At the DFT-r2SCAN level, 2H-AuAlO2 (P63/mmc) shows a volume of 11.1 Å³/atom.
At the r²SCAN+rVV10 level, ZnBeTe₂ (No. 8) (at 600 kelvin) shows a lattice thermal conductivity of 7.1 W/(m K), an isotopically pure lattice thermal conductivity of 7.3 W/(m K), a lattice thermal conductivity in 100 nm grains of 3.9 W/(m K), a lattice thermal diffusivity of 4.4 mm²/s, an isochoric heat capacity of 1.60 MJ/(m³ K) and a heat capacity weighted anharmonic linewidth percent of frequency of 1.7.